We ran HSE06 on r2SCAN geometries on Sb-doped GaN (P63mc, 6.25% of N sites substituted, 2.7×10²¹ cm⁻³) (neutral dopants on a regular lattice, r2SCAN cell of the dopant-free crystal, SOC off) (remark: not checked against measurements; the valence band edge is ill-defined) and found that its calculated mean energy of the third-lowest Sb p level in the gap (above the valence band edge) is 1.83 eV, its calculated bottom of the third-lowest Sb p level in the gap (above the valence band edge) is 1.82 eV, its calculated top of the third-lowest Sb p level in the gap (above the valence band edge) is 1.84 eV, its filling of the third-lowest Sb p level in the gap is 100 % and its share on Sb of the third-lowest Sb p level in the gap is 44 %.